orthorhombic MoW$_5$ (Cmmm), (010) surface, 4.5 Å thick film by DFT (PBE) -> work function Φ 4.5 eV